First-principles data

Formula	Space group	System	Method	Remark	Seebeck coefficient at 600 K (doping 1e+18 per cm³) [μV/K]	Seebeck coefficient at 600 K (doping 1e+19 per cm³) [μV/K]	Seebeck coefficient at 600 K (doping 1e+20 per cm³) [μV/K]	Seebeck coefficient at 600 K (doping 1e+21 per cm³) [μV/K]
CuZn2AlS4	I-42m	holes	HSE06 + SOC	-	712	514	324	160
Bi3In3S8	R-3m	electrons	HSE06 + SOC	-	-7	-7	-7	-4
Cs2PdH4	P42/mnm, no. 136	electron transport	r2SCAN + SOC	-	-665	-467	-274	-114
Na2PdP2O7	C2/c, no. 15	holes in the valence band	r2SCAN + SOC	The holes are so heavy that they may hop rather than move in bands, which the calculation assumes	801	602	404	201